Computed values

- Hf3NbSn2C2 (space group P3m1): DFT-r2SCAN unscreened plasma energy of free electrons 4.66 eV, least unscreened plasma energy over polarisations 3.00 eV, lowest plasmon 18.12 eV, sunlight absorbed by an opaque piece 45 %, daylight through a 10 nm film 28 %, width of hyperbolic range 0.00 eV
- Hf3Co2Rh (space group Cmmm): DFT-r2SCAN mean interband ε2 from 800 to 2500 nm 27
- Ru2HfIn (space group Fm-3m): DFT-r2SCAN colour CIELAB (L*) 75, colour CIELAB (a*) 6, colour CIELAB (b*) 10, colour CIELAB (C*) 11
- Ba7PdAg4 (space group Cm): DFT-r2SCAN states at the Fermi level 0.70 per eV per atom
- Y2CoB10 (space group Pbam): DFT-r2SCAN states at the Fermi level per eV per atom of its element (Y 4d) 0.36, states at the Fermi level per eV per atom of its element (Co 3d) 0.64, states at the Fermi level per eV per atom of its element (B 2p) 0.092
- TmPtIn (space group P-62m): DFT-r2SCAN nearest neighbours (Pt–In) 2.75 Å, nearest neighbours (Tm–Pt) 2.98 Å
- Ba2PbThO6 (space group P21/c): DFT-HSE06 computed least direct gap 4.28 eV, computed band gap with spin-orbit coupling 3.35 eV, computed least direct gap with spin-orbit coupling 4.20 eV
- CeHgSbO (space group P4/nmm): DFT-r2SCAN electron density of states mass 0.83 m_e, effective density of conduction states at 300 K 1.9e+19 per cm³, distance to the next conduction band of its spin 0.00 eV, distance to the conduction bottom of the other spin 0.08 eV, hole mass 1.4 m_e, hole density of states mass 1.7 m_e
- TbCo9Si2 (space group I41/amd): DFT-r2SCAN electrons per atom (filled shells, Tb 5d) 2.3, band centre from the Fermi level (filled shells, Tb 5d) -2.78 eV, electrons per atom (filled shells, Co 3d) 7.8, band centre from the Fermi level (filled shells, Co 3d) -2.56 eV, electrons per atom (filled shells, Si 3p) 3.2, band centre from the Fermi level (filled shells, Si 3p) -4.78 eV
- LaRu2SiAs (space group I4mm): DFT-r2SCAN electrons per atom (filled shells, Si 3p) 2.6, band centre from the Fermi level (filled shells, Si 3p) -3.67 eV, electrons per atom (filled shells, As 4s) 1.5, band centre from the Fermi level (filled shells, As 4s) -12.16 eV, electrons per atom (filled shells, As 4p) 3.4, band centre from the Fermi level (filled shells, As 4p) -4.47 eV
- C16H20INO2 (space group P-1): r2SCAN+rVV10 electron effective mass 30.00 electron masses
- C10H17Cl3CuN4O (space group P-1): r2SCAN+rVV10 shifted to the HSE06 gap refractive index at 589 nm (at 16° from a) 1.67, refractive index at 589 nm (at 24° from b) 1.70, refractive index at 589 nm (at 48° from c) 1.74
- Mg8InGa2 (space group C2/m): DFT-r2SCAN formation energy -0.10 eV per atom
- Ca2LaYTe4 (space group P2/m): r2SCAN+rVV10 bulk modulus 52 GPa
- Bi2FeSnO6 (space group P21/c): r2SCAN+U bulk over shear modulus 2.61, longitudinal sound speed 5.04 km/s, transverse sound speed 2.54 km/s, mean sound speed 2.85 km/s, Debye temperature 360 K, minimum lattice thermal conductivity 1.0 W/(m K)
- Ti2NiPtSn2 (space group Pm): r2SCAN shifted to the HSE06 gap refractive index at long wavelengths 4.43, electronic permittivity 19.6, refractive index at 589 nm 5.73, birefringence at long wavelengths 0.054, birefringence at 589 nm 0.506, onset of direct absorption at 1 per μm 1.31 eV